Calculated properties

intermetallic NiPt₂ (space group I4/mmm) by DFT-r2SCAN → average QTAIM atomic volume of Ni 9.6 Å³, average QTAIM atomic volume of Pt 16.0 Å³
intermetallic Sr₂Pd₃Bi₄ (space group Fmmm) by r²SCAN+rVV10 → average QTAIM atomic volume of Sr 20.9 Å³, average QTAIM atomic volume of Pd 22.4 Å³, average QTAIM atomic volume of Bi 32.6 Å³
tantalum ruthenium arsenide TaRuAs (space group Pnma) by DFT-r2SCAN → average QTAIM atomic volume of Ta 14.1 Å³, average QTAIM atomic volume of Ru 15.8 Å³, average QTAIM atomic volume of As 15.6 Å³
intermetallic SrLa₃Pd₈ (space group R3m) by DFT-r2SCAN → average QTAIM atomic volume of Sr 17.2 Å³, average QTAIM atomic volume of La 21.2 Å³, average QTAIM atomic volume of Pd 19.9 Å³